DFT results

r²SCAN predicts that ordered Mg0.25Cd0.5Zn0.25S (P-42m, #111) has a V/N of 23.1 A^3/atom.
GGA-PBEsol gives LiNi2P2 (I4/mmm, #139) (+4.5% biaxial strain in the (001) plane, other dimensions held) a density of states N(E) averaged over approximately E_F ± 0.2 eV of 0.532 states/eV per atom, a strain energy of 40.29 meV per atom and a mean in-plane stress σ_∥ (positive = tensile) of 10.26 GPa.
GGA-PBEsol predicts that ilmenite-type NaNbO3 (+2% biaxial strain in the (0001) plane, other dimensions held) (remark: without LO-TO splitting) has a highest-frequency Γ mode without LO–TO splitting of 759 cm-1.
AM05 gives Mg3Ir2Cu (Cmmm, #65) a density of states N(E) averaged over approximately E_F ± 0.2 eV of 0.238 states/eV per atom.
AM05 gives wurtzite MgTe a calculated energy gap of 2.47 eV. Experiment gives it a band gap of 3.49 eV (β, wurtzite, direct).
GGA-PBEsol gives ordered Ga0.25Al0.75P0.75Sb0.25 (Amm2, #38) a formation enthalpy of -0.38 eV per atom.
HSE predicts that ZnPbGeO4 (Pmc21, #26) has a formation enthalpy of -0.91 eV per atom.
GGA-PBEsol gives Hf2Nb2CN3 (P4mm, #99) a density of states N(E) averaged over approximately E_F ± 0.2 eV of 0.325 states/eV per atom.